We ran DFT (r2SCAN) on a neutral vacancy on the copper sublattice (v_{Cu}) in V-Cu compound V3Cu (space group Pm-3n) (32-atom supercell, V-rich conditions) (remark: doubtful) and found that its E_f is 2.99 eV. We ran GAM on a neutral vacancy on the lithium sublattice (VLi) in double perovskite LiLa2SbO6 (40-atom supercell, referenced to the pure elements) (remark: doubtful: it includes the strain energy of another functional's geometry) and found that its E_f is 4.64 eV. When a neutral nitrogen antisite on the arsenic site (NAs) (site 1 of 2) in InGa2N2As (space group P3m1) (48-atom supercell, referenced to the pure elements) is calculated with PET-OMat-S (machine-learned potential), the E_f is -0.68 eV. We ran hybrid DFT (HSE06) on a neutral tungsten antisite on the indium site (WIn) in Ti-W-In compound Ti2WIn (space group P4/mmm) (32-atom supercell, referenced to the pure elements) (remark: doubtful: it includes the strain energy of another functional's geometry) and found that its E_f is 1.50 eV.